Computed values

compound; symmetry; case; theory; result
CsNa2BiBr6; R3; +2.4% (0001) biaxial strain, out-of-plane dimension fixed; r²SCAN; "strain energy per atom 4.008 meV/atom; direction-averaged in-plane stress σip (positive for tension) 0.709 GPa"
Pb3Sn2SeTe4; I4mm; +2.4% uniaxial strain along [100]; r²SCAN; "strain energy per atom 2.987 meV/atom; applied uniaxial stress (σ > 0 for tension) 1.211 GPa"
Mg2Zn3Se4Te; R3m; -2.4% uniaxial strain along [1-100]; r2SCAN+D3(BJ); "strain energy per atom 2.859 meV/atom; applied uniaxial stress (σ > 0 for tension) -1.506 GPa"
ordered Si0.5Ge0.5; P63mc; +0.5% (10-10) biaxial strain; r²SCAN; "strain energy per atom 0.659 meV/atom; direction-averaged in-plane stress σip (positive for tension) 0.987 GPa"